First-principles data

Task: estimate the r²SCAN ΔSCF on r²SCAN+rVV10 geometries result for a surface O atom (bonded to 2 Al, and to Hf of the adsorbate; level with the adsorbate-free surface's top heavy atom; one of 3 alike) beside the adsorbed product of the step O-H* + (O)2HfCl2* → (O)3HfCl* + HCl (earlier: HfCl4 binds at O-H and loses Cl as HCl, then the grafted group loses Cl as HCl to another O-H) on hydroxylated alpha-phase Al2O3 (0001) with 15.3 × 10¹⁴ bridging OH groups per cm² (θ = 0.73 nm⁻²) (remark: its lab check passed, but had no case like this; the product may have lower forms).
Answer: binding energy Eb of the oxygen 1s level with respect to the vacuum level of the surface without adsorbates (calibrated to one measured line) 534.33 eV, ΔBE(O 1s) vs. the substrate peak 0.09 eV, initial-state component of the O 1s binding energy shift with respect to the substrate line 0.12 eV and screening component of the substrate-referenced oxygen 1s binding-energy shift -0.03 eV

Q: What does PBEsol ΔSCF on r²SCAN+rVV10 geometries give for a surface O atom (bonded to 2 Hf, and to Hf of the adsorbate; 0.7 Å below the adsorbate-free surface's top heavy atom) beside the adsorbed product of the step O-H* + O-Hf(OMe)3* → (O)2Hf(OMe)2* + MeOH (earlier: Hf(OMe)4 monomer binds at O-H and loses OMe as MeOH) on HfO2(-111) (monoclinic, hydroxylated, 2.3 terminal OH nm⁻² + 2.3 bridging OH nm⁻²) (θ = 0.76 nm⁻²) (remark: its lab check passed, but had no case like this; the product may have lower forms)?
A: The binding energy Eb of the oxygen 1s level with respect to the vacuum level of the surface without adsorbates (calibrated to one measured line) is 535.36 eV and the ΔBE(O 1s) vs. the substrate peak is 0.01 eV.

Q: What does r²SCAN ΔSCF on r²SCAN+rVV10 geometries give for a surface O atom (bonded to Si, and to Si of the adsorbate; 0.4 Å below the adsorbate-free surface's top heavy atom) beside the adsorbed product of the step O-H* + SiPh(OMe)3 → O-Si(OMe)3* + C6H6 on α-cristobalite SiO2(101) with 4.9 single silanols per nm² (coverage 0.61 per nm²) (remark: its lab check passed, but had no case like this; the product may have lower forms)?
A: The binding energy Eb of the oxygen 1s level with respect to the vacuum level of the surface without adsorbates (calibrated to one measured line) is 538.20 eV, the ΔBE(O 1s) vs. the substrate peak is 0.23 eV, the initial-state component of the O 1s binding energy shift with respect to the substrate line is 0.20 eV and the screening component of the substrate-referenced oxygen 1s binding-energy shift is 0.03 eV.